Computed values

In2PAs(11-20) surface [R3m], 10.7 Å thick film by DFT-PBE => specific surface energy 0.5 J/m²
tetragonal FeZr2(101) surface, 10.4 Å thick film by r2SCAN+rVV10 (remark: doubtful: it includes the strain energy of another functional's geometry) => specific surface energy 2.2 J/m²
CdSc3(0001) surface [P6_3/mmc], 10.4 Å thick film by DFT-PBEsol (remark: doubtful: it includes the strain energy of another functional's geometry) => specific surface energy 1.3 J/m²
Se [Pbam], (110) surface, 10.9 Å film by SevenNet-l3i5 (machine-learned potential) => specific surface energy 0.0 J/m²; vs experimental value: Se (P3121): mean surface energy = 0.291 J/m² (sessile drop)
Si3C2Ge(100) surface [I-4m2], 8.2 Å thick film by DFT-PBE => specific surface energy 1.1 J/m²
K4ZnCSe [R3m], (11-20) surface, 8.3 Å film by DFT-PBEsol (remark: doubtful: it includes the strain energy of another functional's geometry) => specific surface energy 0.4 J/m²
tetrataenite (NiFe), (110) slab, 7.0 Å thick film by EAM (force field) => specific surface energy 1.9 J/m²
Ga4AlP5 [Imm2], (100) surface, 7.8 Å film by DFT-PBE => specific surface energy 0.8 J/m²
cobalt monoboride(001) surface [Pnma], 5.8 Å thick film by DFT (LDA) (remark: doubtful: it includes the strain energy of another functional's geometry) => specific surface energy 3.7 J/m²
Ga2AsSb(010) surface [Pmc2_1], 7.3 Å thick film by PET-OMat-S (machine-learned potential) => specific surface energy 0.4 J/m²
GaIn3N3As(11-20) surface [P3m1], 7.1 Å thick film by revPBE+D3(BJ) (remark: doubtful: it includes the strain energy of another functional's geometry) => specific surface energy 0.8 J/m²
In2GaPAs2 [Cm], (010) surface, 8.3 Å film by revTPSS (remark: doubtful: it includes the strain energy of another functional's geometry) => specific surface energy 0.5 J/m²
Al2NiCo(001) surface [P2_1], 18.3 Å thick film by DFT-r2SCAN => specific surface energy 2.7 J/m²
thorium oxide sulfide(100) surface [P4/nmm], 5.9 Å thick film by DFT-r2SCAN => specific surface energy 1.2 J/m²
VTa2C3(010) surface [Immm], 10.9 Å thick film by DFT-r2SCAN => specific surface energy 1.6 J/m²
Ti2SiGe(010) surface [C2/m], 7.3 Å thick film by DFT-PBE (remark: doubtful: it includes the strain energy of another functional's geometry) => specific surface energy 1.4 J/m²
Ni2Fe(100) surface [I4/mmm], 3.8 Å thick film by EAM (force field) => specific surface energy 2.1 J/m²
NiCo2Si6(100) surface [Immm], 5.6 Å thick film by PET-OMat-S (machine-learned potential) => specific surface energy 1.6 J/m²
bismuth selenide chloride(010) surface [Pnma], 4.2 Å thick film by PBEsol+D3(BJ) (remark: doubtful: it includes the strain energy of another functional's geometry) => specific surface energy 0.5 J/m²
GaIn2AsSb2(010) surface [Imm2], 19.9 Å thick film by DFT-r2SCAN => specific surface energy 0.5 J/m²
Bi2Ca(001) surface [Cmcm], 11.3 Å thick film by revPBE+D3(BJ) (remark: doubtful: it includes the strain energy of another functional's geometry) => specific surface energy 1.0 J/m²
Al3In3SbP2As3(10-10) surface [P31m], 18.6 Å thick film by DFT-PBE (remark: doubtful: it includes the strain energy of another functional's geometry) => specific surface energy 0.5 J/m²
CaFCl [P63/mmc], (11-20) surface, 7.8 Å film by DFT-r2SCAN (remark: doubtful: it includes the strain energy of another functional's geometry) => specific surface energy 0.6 J/m²
Ga2Al3P4As [R3m], (11-20) surface, 7.8 Å film by vdW-DF-C09 (remark: doubtful: it includes the strain energy of another functional's geometry) => specific surface energy 1.1 J/m²